First-principles data

compound	symmetry	system	measured	theory	remark	result
F₂O₆P₂Si	P3̄, No. 147	(0001) biaxial strain, ε = +1.5%	-	rev-vdW-DF2	doubtful	hole mass (harmonic mean over directions) 2.676 m_e
BiIn₂LiSe₂	I4̄m2, No. 119	-	-	PET-MAD-S 1.6 (machine-learned potential)	-	volume 30.0 Å³/atom
Mg₂S₄Sn	I4̄2m, No. 121	biaxially strained by +3.6% in the (100) plane, cell otherwise fixed	unstrained Mg2S4Sn (orthorhombic, Pnma): band gap 2.05 eV (approximate)	GLLB-SC	-	calculated band gap 4.59 eV
AuCo₄Ta	F4̄3m, No. 216	-	-	DFT-LDA	-	formation energy -0.16 eV/atom
Sn4TeS7	P3m1	-	-	DFT-LDA	-	volume 22.8 Å³/atom
CaHfN₂	I4₁/amd, No. 141	-	-	RPA@r²SCAN	-	formation energy -1.58 eV/atom
S₂W	P6̄m2, No. 187	(0001) biaxial strain, ε = -0.75%	-	HSE06+D3	-	mean electron effective mass 0.51 m_e
O₃Sb₂	P2₁/m, No. 11	-	O3Sb2 (senarmontite, Fd-3m): band gap 4.2 eV	DFT-LDA	-	calculated band gap 2.84 eV